Simulation summary

dissociative electron ionisation of isolated Co(CO)(NO)(N2) (products: Co(NO)(N2), CO⁺, 2 e⁻) / ωB97M-V//ωB97X-D3(BJ) (remark: not checked against measurements; spin-contaminated) / 0 K thermochemical threshold energy: 15.50 eV